Computed values

Compound, Case, Theory, Remark, Result
HNMe2 adsorbed on bare rutile GeO2(110), "molecular adsorbate, areal density 0.93 nm⁻²", RPBE-D3//r2SCAN+rVV10, depends on the slab's thickness, ΔE_ads (negative means binding) -1.96 eV
"Si-doped t-Hf0.25Zr0.75O2 (P42/nmc, 6.25% Si on cation sites)", "unstressed, disorder represented by a single Zr23Hf7Si2O64 quasirandom cell", HSE06, "not checked against measurements; the tetragonal cell is distorted, and is tetragonal only on average", theoretical VBM–CBM gap (counting any defect levels) 5.83 eV